Calculated properties

amorphous Al2O3 with 7.2 OH per nm², reaction O-H* + MoCl5 → O-MoCl4* + HCl at a full inhibitor layer of ethanethiol (bound by EtSH + OH* → C2H5S* + H2O; 4.5 per nm²), 1.11 nm² cell, gas at 10 Pa by transition-state theory on r2SCAN+rVV10 (remark: not checked against measurements; an unconfirmed saddle; one patch of a glass that a learned potential made; the slab has a lower form; with estimated vibrations) -> log10 of the frequency factor for reaction of the adsorbed molecule in s⁻¹ at 400 °C 13.2, lg(k/s⁻¹) for the reaction starting from the adsorbed state, 400 °C -2.6
clean TiN (100) facet, reaction Ru(tmm)(CO)3 → Ru(tmm)(CO)2* + CO* (Ru(tmm)(CO)3 = tricarbonyl(trimethylenemethane)ruthenium) at a full inhibitor layer of thiophene (bound by thiophene → C4H3S* + ½ H2; 3.9 per nm²), lateral cell area: 1.78 nm² by r2SCAN+rVV10 (remark: not checked against measurements; other bonds change too) -> reaction energy to the adsorbed products, relative to the separated reactants 0.78 eV
amorphous oxide with a metal composition of In:Ga:Zn = 10:1:1, O atom (bonded to 3 In; 2.73 Å from the defect) at interstitial H (charge -1; as H on metal; nearest metals In at 1.9 Å, In at 2.0 Å, Ga at 2.8 Å, Ga at 3.0 Å and In at 3.1 Å) by LAK on r2SCAN geometries (remark: such values missed their lab check; a learned potential made the glass; usually not the lowest form at this charge) -> nuclear quadrupole coupling constant C_Q of ¹⁷O 4.34 MHz
CH$_2$CHCH$_2$ adsorbate on Ru(0001) by RPBE//rev-vdW-DF2 (remark: the same calculation in rev-vdW-DF2 missed its lab check) -> ΔE$_f$ [CH$_4$(g)/H$_2$(g) reference] 3.05 eV
polar Pca2₁ Hf$_{0.5}$Zr$_{0.5}$O$_2$ with cation-site fractions of 3.12% La and 3.12% Ta, fully relaxed Hf$_{15}$Zr$_{15}$LaTaO$_{64}$ supercell, one special quasi-random structure by r²SCAN (remark: not checked against measurements) -> arithmetic mean of the Voigt and Reuss bulk moduli 203 GPa, Hill shear modulus, G$_H$ 107 GPa
RuAl (ruthenium monoaluminide) (Pm$\bar{3}$m, cubic), free-standing 0.48 nm diameter [100] nanowire, 4-atom Al$_2$Ru$_2$ repeat unit, axial transport at 300 K by PBEsol + non-self-consistent spin-orbit coupling on rescaled r2SCAN geometries (remark: not checked against measurements) -> ballistic conductance 3.93 G₀, ballistic conductance per unit area 1.72 ×10¹⁵ S/m², per-area ballistic conductance ratio (G/A)/(G/A)_bulk 1.36, relative conductivity σ/σ$_{bulk}$ (constant-τ approximation, same τ for both) 1.16
the reactant complex of the gas-phase protolysis Ru(EtCp)2 + HCOOH → Ru(EtCp)(HCOO) + EtCpH, singlet; EtCpH: 1-ethylcyclopentadiene by PW6B95-D3(BJ)//ωB97X-D3(BJ) (remark: not checked against measurements) -> H$_{rel}$ (298 K, separated reactants as zero) -31.0 kJ mol⁻¹
low-density non-crystalline InGaZnO$_4$ (mass density 5.24 g/cm³), Zn atom (bonded to 4 O; 2.57 Å from the defect) at interstitial H (charge +1; as a hydroxyl; nearest metals Ga at 2.3 Å, Zn at 2.6 Å, Zn at 2.8 Å, Ga at 3.3 Å and In at 3.5 Å) by LAK on r2SCAN geometries (remark: such values missed their lab check; a learned potential made the glass) -> nuclear quadrupole coupling constant C_Q of ⁶⁷Zn 13.3 MHz
H-capped silicon (100)-(2×1) surface, one H on each atom of the dimers, reaction Si-H* + Ru(EtCp)2 → Si-Ru(EtCp)* + EtCpH (Ru(EtCp)2 = bis(ethylcyclopentadienyl)ruthenium) at a full inhibitor layer of butylphosphonic acid (bound by BuPO3H2 + H* → PC4H10O3* + H2; 5.1 per nm²), A = 1.18 nm², P = 10 Pa by transition-state theory on r2SCAN+rVV10 (remark: not checked against measurements; a surface atom is drawn up, over an unknown barrier; from a constrained structure, not a true saddle; its electronic state is in doubt; other bonds change too; the final products' energy is unknown; with estimated vibrations) -> base-10 logarithm of the per-site net rate in s⁻¹ at 150 °C, assuming no competing reactions -71.9, base-10 logarithm of the per-site net rate in s⁻¹ at 250 °C, assuming no competing reactions -58.7, base-10 logarithm of the per-site net rate in s⁻¹ at 350 °C, assuming no competing reactions -49.7
cubic diamond (carbon), interstitial hydrogen neighboring a native carbon interstitial, most stable geometry for each charge state by r²SCAN -> relaxation volume in charge state +1 with the Fermi level at the valence band maximum 12.8 Å^3, Ω$_{rel}$ for q = +1 with E$_F$ at the conduction-band minimum 13.7 Å^3, min. slope of formation energy vs. (001) biaxial tensile strain across orientational variants of the defect, q = +1, E$_F$ = VBM -795 meV/%, biaxial strain coefficient of the defect formation energy ((001) plane, tensile positive), highest value over all orientations, charge state +1, Fermi energy at the valence-band edge -347 meV/%, strain sensitivity of the defect formation energy under [110] uniaxial tensile stress, signed minimum over orientations (q = +1, Fermi level at VBM) -415 meV/%, max ∂E$_{form}$/∂ε for [110] uniaxial stress, tension positive, maximum taken over orientations, charge state q = +1, ε$_F$ = VBM -145 meV/%
fluorinated monoclinic HfO2(-111), with 18.3 F per nm², reaction Hf* + 4 F* + 3 CH3OH(g) → Hf vacancy + HfF(OCH3)3(g) + 3 HF(g) at a top Hf atom (originally bonded to already come out onto the surface, 6.3 Å from its site, and has 6 F), in a rebuilt form of the surface, 1.31 nm² cell by HSE06-D3(BJ)//r2SCAN+rVV10 (remark: r2SCAN+rVV10 missed its lab check on which materials etch; the surface has many rebuilt forms, and lower ones may exist; the surface is metastable, as it has a lower form) -> net reaction energy per atom removed 3.82 eV
clean (110) surface of tungsten, MoOCl4 adsorbed on a full inhibitor layer of (dimethylamino)trimethylsilane (bound by SiMe3(NMe2) → SiC5H14N* + ½ H2; 2.0 per nm²), less one molecule per cell,, lateral cell area: 1.48 nm² by r2SCAN+rVV10 -> shortest Cl–W distance between the molecule and the surface (Cl in the molecule, W in the surface) 2.51 Å, shortest O–W distance between the molecule and the surface (O in the molecule, W in the surface) 1.97 Å, shortest Mo–W distance between the molecule and the surface (Mo in the molecule, W in the surface) 2.61 Å, precursor Mo height above the top non-hydrogen atom of the undisturbed layer -2.6 Å, net charge of the adsorbed molecule by Bader charge analysis -2.40 e
amorphous Si$_3$N$_4$ with 4.3 NH$_2$ and 4.3 NH per 100 Å² of surface, bis(ethylcyclopentadienyl)ruthenium adsorbed on a full inhibitor layer of dichlorodimethylsilane (bound by SiMe2Cl2 + H* → SiC2H6Cl* + HCl; 2.6 per nm²), less one molecule per cell,, A = 1.16 nm², P = 10 Pa by transition-state theory on rev-vdW-DF2//r2SCAN+rVV10 (remark: not checked against measurements; one patch of a glass that a learned potential made; the slab has a lower form; with estimated vibrations) -> log10(equilibrium coverage) of the molecularly adsorbed species at 250 °C, as a fraction of sites and with reactions neglected -7.3
IrAl$_3$ (P6$_3$/mmc, hexagonal), vacancy on the aluminum sublattice, Wyckoff position 2b (Al) by r²SCAN (remark: the lattice has imaginary phonons in one or more functionals) -> ΔV$_{rel}$, 192-site supercell -4.7 Å^3, distance from the vacancy to the nearest Ir atom 2.54 Å
anatase TiO$_2$ supercell of 8 formula units with 1 Ti replaced by Pb and 1 O vacancy, energetically most favorable arrangement found, no external stress, Cm space group, axes of the anatase parent cell with a ≤ b by r2SCAN+rVV10 (remark: this method missed its lab check; the anatase cell is partly reconstructed; the cell is polar, so this may be a frozen ferroelectric's response) -> polar soft-mode frequency ω$_{SM}$ along a 159 cm-1, soft-mode frequency ω$_s$ in the b direction 48 cm-1, soft-mode wavenumber along c 48 cm-1, ratio of the soft-mode dielectric strength to the ionic permittivity along a 0.32, proportion of the ionic dielectric response along b arising from the soft phonon 0.17, ratio of the soft-mode dielectric strength to the ionic permittivity along c 0.14
gas-phase reaction Al(CH3CH(CH2)CH3)2(MeCp) → AlH(CH3CH(CH2)CH3)(MeCp) + CH3C(CH2)CH3 by transition-state theory on ωB97M(2)//PBE0-D3(BJ) with Lindemann falloff (remark: the same calculation in ωB97M-V missed its lab check on main-group rates) -> log10 of the first-order rate constant in s⁻¹ at 300 °C under 100 Pa of N$_2$ -0.3
wet-etch step in which aqueous F⁻ breaks the Ge-Si bond of the SiGe cluster model GeH(GeH$_3$)$_2$-SiH$_3$, plus 3 explicit H2O, etchant conc. 1 M, proceeding directly with no adduct on a path other than the lowest found by r2SCAN-D4/SMD//B3LYP-D4 (remark: this method missed its lab check; rough, as a constrained structure stands in for a saddle; ωB97M-V's barriers for Ge and SiGe are far above those from measured etch rates) -> ΔG‡(25 °C, largest rise from reactants or any earlier minimum) 176.2 kJ mol⁻¹
gaseous Si(NsBu2), name: (di-sec-butylamido)silicon by ωB97X-D3(BJ) -> internuclear separation R(Si–N) 1.708 Å
hfac loss from SiOC(CF$_3$)(CHC(CF$_3$)(O))* to give Si* and hfac* on Ir(111), hfac: hexafluoroacetylacetonate by rev-vdW-DF2 (remark: not checked against measurements) -> ΔE$_r$ (each adsorbed species calculated separately) 0.33 eV
perovskite-phase CaTiO$_3$ with La occupying 2 of the Ca sites and Ga occupying 2 of the Ti sites in 8 formula units, single quasirandom supercell, fully relaxed at zero pressure, Pm phase, pseudocubic lattice parameters a ≤ b ≤ c by r2SCAN+rVV10 (remark: not checked against measurements; the perovskite cell's tilts and polarity may come from its cation order; includes local shifts around the defects) -> average Ti polar off-centering along a 0.000 Å, average Ti polar off-centering along b 0.023 Å, average polar shift of Ti in the c direction 0.019 Å
the gas-phase dissociation TaO2H⁻ → Ta(O)H + O⁻ by ωB97M-V//ωB97X-D3(BJ) (remark: not checked against measurements; a ground state's spin is unsure) -> 0 K dissociation energy 7.91 eV
reaction Mo((CH3)3CN)2Cl2* + O* → Mo(CH3C(CH2)(CH3)N)((CH3)3CN)Cl2* + OH* on Mo(110) by harmonic transition-state theory on rev-vdW-DF2 (remark: this method missed its lab check on barriers) -> log10(k$_f$/s⁻¹) at 200 °C, per site at unit coverages -0.5, log10(k$_f$/s⁻¹) at 300 °C, per site at unit coverages 1.7, log10(k$_f$/s⁻¹) at 400 °C, per site at unit coverages 3.2, common logarithm of the rate constant of the back reaction in s⁻¹ per site, at 300 °C and unit coverages 5.3
sublimation of 1/2 mol of solid In$_2$I$_6$ to give 1 mol of gaseous InI$_3$, hypothetical molecular crystal, P21/c, primitive cell containing 2 f.u., structure prototype: the Ga analog by rev-vdW-DF2 (remark: this method missed its lab check on differences between like compounds; the real compound may be bridged, and far less volatile) -> ΔE$_{ZPE}$ (gas minus crystal) -1.3 kJ mol⁻¹
the reaction CH3C(CH)(CH3)NH2* → CH3C(C)(CH3)NH2* + H* on Co(0001) by RPBE//rev-vdW-DF2 (remark: not checked against measurements) -> ΔE$_r$ (each adsorbed species calculated separately) -0.20 eV
reaction cyclo[CH$_2$CH$_2$CH$_2$CHCH]* → cyclo[CH$_2$CH$_2$CHCHCH]* + H* on Al-terminated Al$_3$Ti(110) by rev-vdW-DF2 (remark: not checked against measurements) -> ΔE$_r$ (each adsorbed species calculated separately) 0.22 eV
C-substituted ZrO$_2$ (monoclinic, P21/c) with a C cation fraction of 3.12%, fully relaxed Zr$_{31}$CO$_{64}$ supercell, one special quasi-random structure by r2SCAN+rVV10 (remark: not checked against measurements) -> mean electronic dielectric constant 4.79
SiHOCH(CH$_2$N(CH$_3$)$_2$)(CH$_3$) adsorbed on the Si-terminated (111) surface of NiSi$_2$ by rev-vdW-DF2 -> shortest N-Si distance (adsorbate N, surface Si) 2.18 Å, shortest Si-Ni distance (adsorbate Si, surface Ni) 2.32 Å, shortest bond from adsorbate Si to surface Si 2.33 Å, longest C-C bond length in the adsorbate 1.54 Å, d$_{max}$(C-N) within the adsorbate 1.50 Å, adsorbate C–O bond length 1.43 Å
an O vacancy in amorphous In-Ga-Zn oxide (In:Ga:Zn = 1:1:2), 162-atom sample no. 3 by HSE06 (remark: a learned potential made the glass; not checked against measurements) -> long-range migration barrier from the lowest-energy site, charge state +2 1.63 eV
hydrolytic Si–N scission by the acid H$_3$O⁺(aq) in a Si(NH$_2$)$_3$-NH$_2$ cluster representing silicon nitride, extra explicit waters: 3, etchant: 1 M, mechanism: associative by r2SCAN-D4/SMD//B3LYP-D4 (remark: this method missed its lab check; ωB97M-V's Si-N barriers are far below those from measured etch rates) -> ΔG‡(25 °C, largest rise from reactants or any earlier minimum) 41.2 kJ mol⁻¹, log10 k (Eyring, per bond, k in s⁻¹, 25 °C, 1 M etchant) 5.6
shorted capacitor of (0001)-oriented wurtzite-type Al$_{0.67}$Sc$_{0.33}$N with (001)-oriented, SrO-terminated SrRuO$_3$ electrodes, 8 cation planes thick, ordered alloy with zigzag chains of the rarer cation, cubic perovskite SrRuO3 strained to fit the film, abrupt single-domain model, polarity named as it started, planes counted from the interface that the polarization points away from by r2SCAN+rVV10 (remark: not checked against measurements; the electrode is strained by up to 6.2%; the film didn't stay uniform, so its phase and any polarization are only the starting ones; an electrode reconstructed) -> layer-resolved out-of-plane cation–anion polar shift (cation layer 7) 0.35 Å, layer-resolved out-of-plane cation–anion polar shift (cation layer 8) 0.28 Å
the gas-phase dissociative electron attachment e⁻ + Ta(CF3)Cl4 → TaCl4⁻ + CF3 by B2GP-PLYP-D3(BJ)//ωB97X-D3(BJ) (remark: not checked against measurements; a ground state's spin is unsure) -> thermodynamic threshold (T = 0 K) 0.44 eV
gaseous YEtCl2⁺, doublet, cation of: dichloro(ethyl)yttrium by ωB97X-D3(BJ) -> ZPE 1.749 eV